Computed values

| formula | method | net moment [μB/atom] |
|---|---|---|
| chalcopyrite zinc silicon arsenide | r2SCAN+rVV10 | 0.0 |